Compound, System, Theory, Remark, Result
a-SiO₂ functionalized with OH at 4.1 groups/nm², "C atom (in a molecule with no bond to the surface; bonded to 2 H, O and C) of intact adsorbed SiMe3(OEt), surface coverage 0.69 nm⁻²", HSE06 ΔSCF on r2SCAN+rVV10 geometries, "not checked against measurements; one small patch, and a learned potential made the glass; the surface is metastable, as it has a lower form", "core-level C 1s binding-energy shift (relative to C bonded to 2 H, O and C in gaseous SiMe3(OEt)) -0.05 eV"
pristine (1̄11) facet of m-HfO₂, "C atom (in C9H24HfN3; bonded to 2 H, N and C; one of 3 alike) of the adsorbed product of the step Hf(NEtMe)4 → Hf(NEtMe)3* + NEtMe*, surface coverage 0.76 nm⁻²", PBEsol ΔSCF on r2SCAN+rVV10 geometries, not checked against measurements; the product may have lower forms, "C 1s chemical shift referenced to the carbon atom bonded to 2 H, N and C in the free tetrakis(ethylmethylamido)hafnium molecule 0.17 eV"
Ru(0001)-(2×2) with 0.25 ML of O in hcp sites, "C atom (in CH3; bonded to 3 H, and to Ru of the surface; one of 2 alike) of reacted InMe3 (split into CH3In (on Ru) and 2 × CH3 (on Ru)), surface coverage 0.99 nm⁻²", r2SCAN ΔSCF on r2SCAN+rVV10 geometries, not checked against measurements; other products may be lower, "C 1s XPS chemical shift vs. gas-phase In(CH3)3 (C bonded to 3 H and In) after adding the surface's pre-adsorption work function -1.58 eV; initial-state part of the C 1s shift (relative to C bonded to 3 H and In in gaseous InMe3, after adding the adsorbate-free surface's work function) 1.06 eV; final-state (screening) part of the C 1s shift (relative to C bonded to 3 H and In in gaseous InMe3, after adding the adsorbate-free surface's work function) -2.64 eV"
clean α-Al₂O₃(0001), "C atom (bonded to 2 H, C and Al; C-C 1.54 Å, C-Al 2.00 Å) of intact adsorbed AlEt3, surface coverage 0.73 nm⁻²", r2SCAN ΔSCF on r2SCAN+rVV10 geometries, "not checked against measurements; at best metastable, as a reacted form is lower", "binding-energy shift ΔEB of the C 1s level relative to C with 2 H, C and Al as neighbors in gaseous Et3Al -1.14 eV; initial-state part of the C 1s shift (relative to C bonded to 2 H, C and Al in gaseous AlEt3) -0.25 eV; final-state (screening) part of the C 1s shift (relative to C bonded to 2 H, C and Al in gaseous AlEt3) -0.89 eV"
bare (110)-oriented molybdenum surface, "C atom (bonded to H, N and 2 C; one of 2 alike) of intact adsorbed SiH3(NiPr2), surface coverage 0.89 nm⁻²", PBEsol ΔSCF on r2SCAN+rVV10 geometries, "not checked against measurements; at best metastable, as a reacted form is lower", "core-level C 1s binding-energy shift (relative to C bonded to H, N and 2 C in gaseous SiH3(NiPr2), after adding the adsorbate-free surface's work function) -0.95 eV"
Ir(111) surface with a 1/4 ML (2×2) oxygen overlayer in fcc hollow sites, "C atom (in C9H15Pt; bonded to H, 2 C and Pt, and to Ir of the surface) of the adsorbed product of the step Pt(MeCp)Me3 → C9H15Pt* + H* (Pt(MeCp)Me3 dissociates at a C-H bond of the ring's methyl), surface coverage 0.98 nm⁻²", PBEsol ΔSCF on r2SCAN+rVV10 geometries, not checked against measurements; the product may have lower forms, "core-level C 1s binding-energy shift (relative to C bonded to H, 2 C and Pt in gaseous Pt(MeCp)Me3, 1.43, 1.43 and 2.33 Å from its heavy neighbours, after adding the adsorbate-free surface's work function) 0.08 eV"